Simulation summary

Within DFT-r2SCAN, orthorhombic Al9 Co3 Y2 (Cmcm, orthorhombic) (remark: metallic, and in good metals electrons carry most of the heat) is found to have a B/G of 1.42, a longitudinal sound velocity of 7.14 km/s, a v_t of 4.30 km/s, a mean acoustic wave velocity of 4.76 km/s, a Debye temperature θ_D of 568 K and a κ_min of 1.4 W m-1 K-1.
Within r2SCAN+rVV10, Tl3Pu2ZrTe6 (C2/m) is found to have an E above hull of 12 meV atom⁻¹, an atomisation energy per atom of 3.91 eV per atom, a density of 8.00 g/cc and a DFT+SOC formation energy of -0.901 eV per atom.
hexagonal Nb3 S6 Sn1 (P6322, hexagonal) was studied in DFT-r2SCAN, where its ε_2 at 0.5 eV excluding the intraband (Drude) term equals 4.7, its ε_2 at 0.75 eV excluding the intraband (Drude) term equals 2.4, its ε_2 at 1 eV excluding the intraband (Drude) term equals 1.7, its ε_2 at 1.25 eV excluding the intraband (Drude) term equals 1.7, its ε_2 at 1.5 eV excluding the intraband (Drude) term equals 1.0 and its ε_2 at 2 eV excluding the intraband (Drude) term equals 9.3.
Within DFT-r2SCAN, Sc7Cl10 (C2/m) is found to have a ⟨V_Bader⟩(Sc) of 15.4 Å3 and a ⟨V_Bader⟩(Cl) of 30.0 Å3.
Within r2SCAN+rVV10, monoclinic Ba1 Ge1 S3 (P21/c, monoclinic) is found to have a C44 of 14.6 GPa, a C55 of 12.4 GPa, a C66 of 15.1 GPa, a C15 of -10.4 GPa, a C25 of 2.4 GPa and a C35 of 8.5 GPa.
Within DFT-r2SCAN, tetragonal Al3 Ca2 Ga4 Mg1 (P-4m2, tetragonal) is found to have a density of 3.74 g/cc.
triclinic As2 In1 O7 Tl1 (P-1, triclinic) was studied in DFT-r2SCAN, where its electron effective mass m_e* (17° off the b-axis) equals 1.2 m0, its electron effective mass in a direction tilted 19 degrees from the perpendicular to the ab plane equals 2.2 m0 and its electron effective mass at 10° from the normal to the bc plane equals 4.4 m0.
Within DFT-r2SCAN, monoclinic Al2 Ni1 Zr2 (C2/c, monoclinic) is found to have an average imaginary part of the interband relative permittivity (800–2500 nm) of 39.
Within DFT-r2SCAN, Rb2PbF4 (Pbam) is found to have a formation energy from the elements of -2.74 eV per atom.
Within DFT-r2SCAN, tetragonal Ga1 La1 Ni1 P1 Rh1 (P4/nmm, tetragonal) is found to have a mean net atomic charge of La from Bader analysis of 1.58 e, a mean net atomic charge of Ni from Bader analysis of 0.00 e, a mean net atomic charge of Rh from Bader analysis of -1.01 e, a mean net atomic charge of Ga from Bader analysis of 0.27 e and a mean net atomic charge of P from Bader analysis of -0.83 e.
Within DFT-r2SCAN, trigonal Al1 O6 Sc1 Te1 (P-31c, trigonal) is found to have a mean net atomic charge of Sc from Bader analysis of 2.22 e, a mean net atomic charge of Al from Bader analysis of 2.59 e, a mean net atomic charge of Te from Bader analysis of 3.47 e and a mean net atomic charge of O from Bader analysis of -1.38 e.
rhombohedral Cd1 F6 Pb1 (R-3, rhombohedral) was studied in DFT-HSE06, where its calculated band gap equals 4.30 eV.
rhombohedral Ni7 Sc3 Zn2 (R-3m, rhombohedral) was studied in DFT-r2SCAN, where its hyperbolic bandwidth equals 0.00 eV and its average imaginary part of the interband relative permittivity (800–2500 nm) equals 60.
Within DFT-r2SCAN, tetragonal Ge1 Ru2 Si1 Th1 (I4mm, tetragonal) is found to have a DOS at the Fermi level of 0.45 per eV per atom.
tetragonal Ge2 Sb1 Zr5 (I4/mcm, tetragonal) was studied in DFT-r2SCAN, where its DOS at the Fermi level equals 0.81 per eV per atom.
Within DFT-r2SCAN, monoclinic C2 Li1 O2 (C2/m, monoclinic) is found to have a conduction-band effective mass of 4.40 m0.